Computed values

PBE0-D3(BJ)//ωB97X-D3(BJ) run on the gas-phase dissociative ionization e⁻ + CoClBr → CoBr + Cl⁺ + 2 e⁻ (remark: not checked against measurements) finished: thermodynamic threshold (T = 0 K) = 17.16 eV
PBEsol on HSE06 geometries run on monoclinic HfO2, vacancy on the oxygen sublattice complexed with tin at the hafnium position (V_O–Sn_Hf), charge -1, spin 1/2, on the O site with 3 Hf at a mean 2.08 Å, about C1 symmetry, nucleus: O with 2 Hf at 2.00 to 2.09 Å and 1 Sn at 2.12 Å, 2.12 Å from the atom with the most spin finished: Fermi contact hyperfine coupling a_iso of ¹⁷O = -29.6 MHz, anisotropic ¹⁷O hyperfine coupling constant b (A∥ = a + 2b) = -4.61 MHz, ¹⁷O NQCC = -2.11 MHz, spin density integrated over the atom's Voronoi cell = 0.037 electrons
B3LYP-D4/C-PCM run on the fifth intermediate in the aqueous cleavage of the Si-N bond of Si(NH2)2F-NHSiH3 (a cluster model of silicon nitride) by H3PO4 with H3O⁺, 3 further explicit waters, etchant at 1 mol/L, its parts already together, associative path; at this point: adduct finished: Si(central)–N(leaving) bond length = 1.941 Å
r2SCAN meta-GGA run on a-Al2O3/a-In3GaZn2O8 interface with a nearby oxygen vacancy, 5.2 Å from interface 1 in a-Al2O3, coordinated by 4 Al, E_F at the a-In3GaZn2O8 VBM, chemical potential referenced to O2 molecules (remark: one site in one model; a nearby site is lower; a lower state of another sort isn't counted; a lower structure may be missing; not checked against measurements) finished: ΔE_f, charge state +2 = 1.60 eV